| Crystal | Symmetry | System | Theory | Remark | Result |
|---|---|---|---|---|---|
| TiCd | P4/nmm, no. 129 | - | PBEsol | - | volumetric mass density 7.32 g/cm3; energy above the convex hull of competing phases -9 meV per atom; D(E$_{F}$) 0.61 per eV per atom |
| ZnInON | Pmc2$_{1}$, no. 26 | - | r2SCAN | - | E$_{f}$ -0.82 eV atom⁻¹ |
| YRu$_{2}$Si$_{2}$ | I4/mmm, no. 139 | - | anisotropic Eliashberg theory in r²SCAN | - | T$_{c}$ (anisotropic Eliashberg, r2SCAN) 0.0 K |
| Cr$_{4}$Ga$_{2}$CN | P$\bar{3}$m1, no. 164 | - | r²SCAN, for the best-conducting or the mean polarisation | above a zero of ε1 at 0.41 eV that is too damped to count | lowest plasmon energy (best-conducting or mean polarization) 13.67 eV |
| CaMg$_{4}$Zn | Pmma, no. 51 | - | r2SCAN | - | E$_{f}$ -0.10 eV atom⁻¹ |
| Ti$_{3}$TaN | Pm, no. 6 | spin-orbit: if heavy | Eliashberg theory (on r²SCAN's linear response, with PBEsol's spin-orbit correction) | - | r2SCAN superconducting coherence length in the clean limit, including any spin-orbit correction 714 nm; λ × mean-squared phonon energy from r2SCAN (SOC correction included, if any) 295 meV² |
| Si$_{2}$Se | P2$_{1}$2$_{1}$2, no. 18 | temperature: 300 | r²SCAN+rVV10 | - | r2SCAN Boltzmann-transport lattice thermal conductivity κ$_{l}$ along the best-conducting direction at 300 K 21.71 W m-1 K-1; direction-averaged phonon thermal conductivity of the isotopically pure crystal at 300 K from the Boltzmann transport equation with r2SCAN 12.79 W m-1 K-1; four-phonon scattering fraction for heat-carrying modes at 300 K from the Boltzmann transport equation with r2SCAN 9.6 %; phonon mean free path at which the normalized cumulative κ$_{L}$ reaches 0.5 (BTE with r2SCAN, T = 300 K) 26.6 nm; phononic thermal conductivity κ$_{ph}$ parallel to the crystallographic a axis at 300 K from the BTE at the r2SCAN level 12.36 W m-1 K-1; component of the lattice thermal conductivity tensor along b at 300 K (DFT-r2SCAN, BTE) 21.71 W m-1 K-1 |
| Tm$_{3}$Ru$_{2}$Ge$_{3}$ | Cmcm, no. 63 | - | r2SCAN | - | G 65 GPa; elastic modulus (E) 165 GPa |